Simulation summary

* rhombohedral CoVSi(112̄0) surface (space group R3̄m, #166), 7.5-Å-thick slab: GAM (remark: doubtful: it includes the strain energy of another functional's geometry) E_surf 1.75 J/m²
* monoclinic ordered In₀.₅Ga₀.₁₂₅Al₀.₃₇₅P (space group Cm, #8), Tl substitutional on Al (site 2 of 2), substitution level 1/6: HISS computed largest spacing between adjacent energy levels near the Fermi level 2.281 eV, computed HOMO-LUMO energy gap ΔE_HL 2.281 eV
* Sr2Pb2Sb2O (space group I4mm): PBEsol (remark: doubtful: the cell and its end members may not have kept one structure) mixing enthalpy with respect to I4mm Sr₄Sb₂O and I4mm Pb₄Sb₂O -43.12 meV/atom
* V3WRu2 (space group Cmmm): r²SCAN+SOC formation energy per atom -0.28 eV atom⁻¹
* monoclinic Rb₂H₂Te (space group C2/c, #15): PBEsol electron effective mass 0.89 m₀
* monoclinic Be₄NaP₃ (space group C2/m, #12): HSE06 computed E_gap 1.23 eV
* triclinic ordered MoSSe₀.₇₅Te₀.₂₅ (space group P1, #1), I substitutional on S (site 1 of 4), substitution level 1/8: r²SCAN+D3(BJ) ΔE_sub 1.88 eV
* hexagonal Fr₃As (space group P6₃/mmc, #194), neutral H interstitial defect, periodic cell with 24 atoms: HSE06 (remark: doubtful) density of electronic states g(E) within roughly 0.4 eV on either side of the Fermi level 0.843 states/eV per atom
* ZrWAg (space group P4/nmm): r2SCAN density of electronic states g(E) within roughly 0.4 eV on either side of the Fermi level 0.594 states/eV per atom
* As₂S₂Se, 2D sheet: r2SCAN a-axis lattice constant 9.654 angstrom, lattice parameter b 11.70 angstrom, thickness between the outermost atoms 3.462 angstrom
* monoclinic IrRh₃Ge₄ (space group Pm, #6), neutral Ir self-interstitial, 32-atom cell, μ_i = μ_i(pure element): SG4 (remark: doubtful: it includes the strain energy of another functional's geometry) formation enthalpy 1.88 eV
* tetragonal Al₃NiMn₂ (space group P4/mmm, #123): r2SCAN magnetic moment 0.90 Bohr magnetons per atom
* rhombohedral Ga₄BP₄Sb(112̄0) surface (space group R3m, #160), 7.6-Å-thick slab: HSE06 ionization potential 5.15 eV
* rhombohedral CuLaO₃ (space group R3̄c, #167), Sc substitutional on La, substitution level 1/8: r²SCAN+SOC density of electronic states g(E) within roughly 0.4 eV on either side of the Fermi level 0.256 states/eV per atom
* trigonal ordered In₀.₅Al₀.₅As₀.₅Sb₀.₅ (space group P3m1, #156), Pb substitutional on In (next to 1 As and 3 Sb), substitution level 1/8: r²SCAN+rVV10 ΔE_sub 1.28 eV
* hexagonal MoHfN₂ (space group P6̄m2, #187), neutral Hf self-interstitial, periodic cell with 32 atoms: EV93 density of electronic states g(E) within roughly 0.4 eV on either side of the Fermi level 0.376 states/eV per atom
* Bi3SbS2Te4 (space group Pm), Ge substituting for Sb, 1 in 4: LDA (remark: doubtful: it includes the strain energy of another functional's geometry) ΔE_sub 0.39 eV
* tetragonal Cu₂AgNi (space group I4/mmm, #139), neutral H interstitial defect, periodic cell with 32 atoms: LDA density of electronic states g(E) within roughly 0.4 eV on either side of the Fermi level 0.567 states/eV per atom
* orthorhombic Ag₂Au₆Ge(110) surface (space group Cmmm, #65), 13.8-Å-thick slab: TM density of electronic states g(E) within roughly 0.2 eV on either side of the Fermi level 0.365 states/eV per atom
* rhombohedral Pb₃Mg₂S₃Se₂ (space group R3m, #160): r2SCAN average volume per atom 24.1 Å³/atom
* trigonal PdScP (space group P31m, #157), neutral Sc-on-Pd antisite, 27-atom cell, μ_i = μ_i(pure element): SevenNet-0 (machine-learned potential) formation enthalpy 0.12 eV
* Ta3Mo5 (space group Im-3m), W substituting for Mo (next to 8 Mo), 1 in 20: r2SCAN a-axis lattice constant 6.402 angstrom, average of the 8 shortest interatomic distances from the doping site 2.774 angstrom, per-atom volume change ΔV/V_0 0.020 %
* SnTi₂, film with its surfaces parallel to the (101̄0) planes, around 8 angstroms thick, outermost tin swapped out for silicon: WC computed E_gap 0.00 eV
* rhombohedral AgPt₂Mg₄ (space group R3̄m, #166), Cd substitutional on Ag, substitution level 1/4: TM density of electronic states g(E) within roughly 0.4 eV on either side of the Fermi level 0.350 states/eV per atom